Simulation summary

Within BLYP, tetragonal CuCoFe2 [I4/mmm] (remark: doubtful: it includes the strain energy of another functional's geometry) is found to have a configurational energy (Pmmm ordering taken as zero) of -23.24 meV atom⁻¹.
tetragonal AlTlNa2Cl6 [P4/mmm] was studied in GGA-PBEsol, where its volume per atom equals 29.8 Å3/atom.
Within GGA-PBEsol, tetragonal InLiF2 [P4/mmm] is found to have a minimum optical phonon frequency ω_min at the Γ point (imaginary modes negative) of -241.4 cm^-1.
Measurements on BeSe (zincblende, F-43m) find a smallest direct gap of 5.5 eV (direct gap at zone centre). Within PBE0, wurtzite BeSe [P63mc] is found to have a theoretical direct band gap of 5.663 eV.
Within GGA-PBE, rocksalt BeS is found to have a volume per atom of 12.4 Å3/atom.
Zn2SSe [P3m1] (-2.4% biaxial strain in the (0001) plane) was studied in r²SCAN, where its volume per atom equals 20.4 Å3/atom.
monoclinic ZrHf2CN2 [C2] (Imm2 ordering) was studied in GGA-PBE, where its mean density of states in a window of roughly ±0.4 eV centred on E_F equals 0.261 states/eV per atom and its configurational energy (C2 ordering taken as zero) equals 0.444 meV atom⁻¹.
Within GW (G0W0 from PBEsol), trigonal Cd2SeTe [P3m1] is found to have a theoretical energy gap of 0.77 eV.
rhombohedral GaInNSb [R3m] was studied in GGA-PBE, where its ΔH_f equals 0.16 eV atom⁻¹.
pyrite-type CdSe2 was studied in GGA-PBEsol, where its isotropic shear modulus μ (Hill approximation) equals 19.56 GPa, its VRH Young's modulus equals 52.81 GPa, its elastic modulus C11 equals 81.27 GPa, its elastic modulus C12 equals 47.22 GPa and its elastic modulus C44 equals 21.47 GPa.
Measurements on BN (R3m) find a bulk modulus of 33.4 GPa (rhombohedral, energy-dispersive XRD). Within GFN1-xTB (tight binding), r-BN [R3m] is found to have a bulk modulus B of 126 GPa.
tetragonal MnSrSi2 [I4/mmm] was studied in LDA, where its volume per atom equals 19.8 Å3/atom.